DFT results

formula; case; theory; remark; result
COH* -> CO* + H* on PtSi(011) with Si termination, in the b < a < c setting; -; harmonic transition-state theory on RPBE//rev-vdW-DF2; the surface itself rearranges; "log10 of the forward rate constant in s⁻¹ (200 °C) 7.4; log10 of the forward rate constant in s⁻¹ (300 °C) 8.4; log10 of the forward rate constant in s⁻¹ (400 °C) 9.0; log10 of the backward rate constant in s⁻¹ (300 °C, per site at unit coverages) -4.8"
free-standing wurtzite (P6_3mc) ZnO(0001) slab with 3 cation layers; (2×2) surface cell, OH⁻ on the positive face and H⁺ on the negative face, 2 of each added per 36 Å²; r2SCAN+rVV10; not checked against measurements; "mean bond length of O bound to 4 cations (at the polarization's positive face) 1.98 Å; mean Bader charge of O bound to 4 cations (at the polarization's positive face) -1.26 e; mean bond length of OH bound to 3 cations (at the polarization's positive face) 2.17 Å; mean Bader charge of OH bound to 3 cations (at the polarization's positive face) -0.69 e"
surface reaction NH₃(ads) + O(ads) → NH₂(ads) + OH(ads) on γ-TiAl(110), Al-terminated; -; RPBE//rev-vdW-DF2; not checked against measurements; reaction energy (each species adsorbed separately) 0.59 eV
(0001) face of beta-Si₃N₄ carrying 6.0 NH₂ and 6.0 NH groups per square nanometer; etch step (*N)2(*NH)Si(OH) + H2O(g) → (*N)2Si(OH)2···*NH2 (H2O adding across the Si-N back bond (to *NH)), simulation cell of 1.50 nm²; HSE06-D3(BJ)//r2SCAN+rVV10 with a CCSD(T) cluster correction; not checked against measurements; "adsorption energy before reaction (negative if bound) -0.51 eV; reaction energy (from the separated reactants to the product) 1.08 eV"